* gas-phase dissociative electron attachment e⁻ + PH2(SiMe3) → PH(SiMe3)⁻ + H: CCSD(T)//ωB97X-D3(BJ) (remark: not checked against measurements) thermochemical threshold energy at 0 K 1.74 eV